{"formula": "Ca2ScHfAs4", "sg": "P2/m", "xc": "r2SCAN", "average QTAIM charge of Ca [e]": 1.42, "average QTAIM charge of Sc [e]": 1.68, "average QTAIM charge of Hf [e]": 1.88, "average QTAIM charge of As [e]": -1.60}
{"formula": "ordered Mg0.5Cd0.5S", "sg": "C2/m, monoclinic", "xc": "r2SCAN", "average QTAIM charge of Mg [e]": 1.70, "average QTAIM charge of Cd [e]": 0.99, "average QTAIM charge of S [e]": -1.34}
{"formula": "Sr2Pb2HoCu3O8", "sg": "P21/c, monoclinic", "xc": "r²SCAN+U", "average QTAIM charge of Sr [e]": 1.62, "average QTAIM charge of Pb [e]": 1.16, "average QTAIM charge of Ho [e]": 2.20, "average QTAIM charge of Cu [e]": 0.91, "average QTAIM charge of O [e]": -1.31}
{"formula": "La3GaCrS7", "sg": "P63, hexagonal", "xc": "r2SCAN", "average QTAIM charge of La [e]": 1.95, "average QTAIM charge of Ga [e]": 1.31, "average QTAIM charge of Cr [e]": 1.19, "average QTAIM charge of S [e]": -1.19}
{"formula": "Y5Cu4Ag", "sg": "P4/mmm", "xc": "r2SCAN", "average QTAIM charge of Y [e]": 1.52, "average QTAIM charge of Cu [e]": -1.53, "average QTAIM charge of Ag [e]": -1.48}
{"formula": "Y2Co7B3", "sg": "P6/mmm, hexagonal", "xc": "r2SCAN", "average QTAIM charge of Y [e]": 1.64, "average QTAIM charge of Co [e]": -0.25, "average QTAIM charge of B [e]": -0.50}
{"formula": "ordered In0.2Ga0.4Al0.4", "sg": "P4/mbm, tetragonal", "xc": "r2SCAN", "average QTAIM charge of In [e]": 0.11, "average QTAIM charge of Ga [e]": -0.64, "average QTAIM charge of Al [e]": 0.58}
{"formula": "Mn2Zn5", "sg": "C2/c, monoclinic", "xc": "r2SCAN", "average QTAIM charge of Mn [e]": 0.38, "average QTAIM charge of Zn [e]": -0.15}
{"formula": "Ba4Nb2O9", "sg": "P63/m, hexagonal", "xc": "r2SCAN", "average QTAIM charge of Ba [e]": 1.60, "average QTAIM charge of Nb [e]": 2.77, "average QTAIM charge of O [e]": -1.33}
{"formula": "K5O2Cl", "sg": "I4/mcm, tetragonal", "xc": "r2SCAN", "average QTAIM charge of K [e]": 0.78, "average QTAIM charge of O [e]": -1.51, "average QTAIM charge of Cl [e]": -0.88}
{"formula": "BaMgAuZn2", "sg": "Imm2, orthorhombic", "xc": "r2SCAN", "average QTAIM charge of Ba [e]": 1.23, "average QTAIM charge of Mg [e]": 1.39, "average QTAIM charge of Au [e]": -1.52, "average QTAIM charge of Zn [e]": -0.55}
{"formula": "IrPtGe6S2", "sg": "P-1, triclinic", "xc": "r2SCAN", "average QTAIM charge of Ir [e]": -0.85, "average QTAIM charge of Pt [e]": -0.86, "average QTAIM charge of Ge [e]": 0.59, "average QTAIM charge of S [e]": -0.91}
{"formula": "LaPdAgIn", "sg": "R3m, rhombohedral", "xc": "r2SCAN", "average QTAIM charge of La [e]": 1.52, "average QTAIM charge of Pd [e]": -0.93, "average QTAIM charge of Ag [e]": -0.62, "average QTAIM charge of In [e]": 0.04}
{"formula": "CoPd3O6", "sg": "Cmmm, orthorhombic", "xc": "r²SCAN+U", "average QTAIM charge of Co [e]": 1.45, "average QTAIM charge of Pd [e]": 1.32, "average QTAIM charge of O [e]": -0.90}
{"formula": "Tl3In2Br6", "sg": "C2/m, monoclinic", "xc": "r²SCAN+rVV10", "average QTAIM charge of Tl [e]": 0.68, "average QTAIM charge of In [e]": 0.88, "average QTAIM charge of Br [e]": -0.64}
{"formula": "paraguanajuatite (Bi2Se3)", "xc": "r²SCAN+rVV10", "average QTAIM charge of Bi [e]": 1.11, "average QTAIM charge of Se [e]": -0.74}
{"formula": "TaVCo", "sg": "Amm2, orthorhombic", "xc": "r2SCAN", "average QTAIM charge of Ta [e]": 0.60, "average QTAIM charge of V [e]": 0.39, "average QTAIM charge of Co [e]": -0.99}
{"formula": "RbKPb2Bi2", "sg": "Imm2, orthorhombic", "xc": "r²SCAN+rVV10", "average QTAIM charge of Rb [e]": 0.71, "average QTAIM charge of K [e]": 0.76, "average QTAIM charge of Pb [e]": -0.17, "average QTAIM charge of Bi [e]": -0.57}
{"formula": "Na2Pb3PaSe6", "sg": "C2/m, monoclinic", "xc": "r²SCAN+rVV10", "average QTAIM charge of Na [e]": 0.86, "average QTAIM charge of Pb [e]": 0.97, "average QTAIM charge of Pa [e]": 2.07, "average QTAIM charge of Se [e]": -1.12}
{"formula": "Sc2MoRu3", "sg": "Cmmm, orthorhombic", "xc": "r2SCAN", "average QTAIM charge of Sc [e]": 1.52, "average QTAIM charge of Mo [e]": 0.62, "average QTAIM charge of Ru [e]": -1.22}
{"formula": "Sc2Zn15Ga2", "sg": "R-3m, rhombohedral", "xc": "r2SCAN", "average QTAIM charge of Sc [e]": 1.52, "average QTAIM charge of Zn [e]": -0.17, "average QTAIM charge of Ga [e]": -0.24}
{"formula": "KGdCu2F8", "sg": "I422, tetragonal", "xc": "r²SCAN+U", "average QTAIM charge of K [e]": 0.90, "average QTAIM charge of Gd [e]": 2.38, "average QTAIM charge of Cu [e]": 1.42, "average QTAIM charge of F [e]": -0.76}
{"formula": "Ca4PrO(BO3)3", "sg": "Cm, monoclinic", "xc": "r2SCAN", "average QTAIM charge of Ca [e]": 1.62, "average QTAIM charge of Pr [e]": 2.24, "average QTAIM charge of B [e]": 2.40, "average QTAIM charge of O [e]": -1.59}
{"formula": "Ni2CuZn9", "sg": "P-1, triclinic", "xc": "r2SCAN", "average QTAIM charge of Ni [e]": -0.30, "average QTAIM charge of Cu [e]": -0.20, "average QTAIM charge of Zn [e]": 0.09}